## trigonal V2PdAgS4 (space group No. 164)
DFT-r2SCAN results
density of states within about 0.2 eV of the Fermi level: 0.402 states/eV per atom

## cubic RuAl3 (space group No. 223)
WC results
density of states within about 0.2 eV of the Fermi level: 0.350 states/eV per atom

## tetragonal IrRuGe4 (space group No. 123)
DFT-HSE06 results
density of states within about 0.2 eV of the Fermi level: 0.502 states/eV per atom

## orthorhombic Ca2CuO3 (space group No. 71), -3% axial strain in the [100] direction
DFT-HSE06 results
density of states within about 0.2 eV of the Fermi level: 0.087 states/eV per atom
energy relative to the unstrained cell: 6.657 meV/atom
uniaxial stress, positive in tension: -5.832 GPa

## tetragonal RuPd2NiGe2 (space group No. 115), +1% axial strain in the [001] direction
r2SCAN+rVV10 results
density of states within about 0.2 eV of the Fermi level: 0.735 states/eV per atom
energy relative to the unstrained cell: 0.739 meV/atom
uniaxial stress, positive in tension: 1.531 GPa

## cubic MoGa3 (space group No. 221)
WC results
density of states within about 0.2 eV of the Fermi level: 0.717 states/eV per atom
mean Fermi velocity: 4.646 10⁵ m/s
spin polarisation near the Fermi level: 6.95 %
largest spin moment on one atom: 0.855 μB

## orthorhombic Ta3Nb5Au2 (space group No. 38)
N12 results
density of states within about 0.2 eV of the Fermi level: 0.916 states/eV per atom

## tetragonal MoZnSb (space group No. 107)
DFT-HSE06 results
density of states within about 0.2 eV of the Fermi level: 0.598 states/eV per atom
mean Fermi velocity: 3.199 10⁵ m/s

## tetragonal MgTi2Rh (space group No. 99), under 6 GPa
DFT-HSE06 results
density of states within about 0.2 eV of the Fermi level: 0.355 states/eV per atom
mean Fermi velocity: 4.333 10⁵ m/s

## tetragonal TaW2Ga (space group No. 123), in the unit cell of TaV2Ga
DFT (LDA) results
density of states within about 0.2 eV of the Fermi level: 0.739 states/eV per atom
mean Fermi velocity: 3.790 10⁵ m/s

## rock-salt ZnTe (space group No. 225)
DFT-PBEsol results
density of states within about 0.2 eV of the Fermi level: 0.512 states/eV per atom
mean Fermi velocity: 6.630 10⁵ m/s

## LaMgAg (space group I4/mmm)
DFT-PBEsol results
density of states within about 0.2 eV of the Fermi level: 1.022 states/eV per atom
shear modulus (Hill average): 7.86 GPa
Young's modulus (Hill average): 22.37 GPa
elastic constant C11: 54.23 GPa
elastic constant C12: 47.24 GPa
elastic constant C13: 44.22 GPa